First-principles data

hcp Fe in P63/mmc, +1.5% biaxial strain in the (10-10) plane by LDA (remark: doubtful) -> density of electronic states g(E) within roughly 0.2 eV on either side of the Fermi level 1.306 states/eV per atom, average band velocity magnitude at E_F 3.549 10⁵ m/s
HgB2CSn in Pmn21 by GGA-PBEsol -> volume 15.6 Å³/atom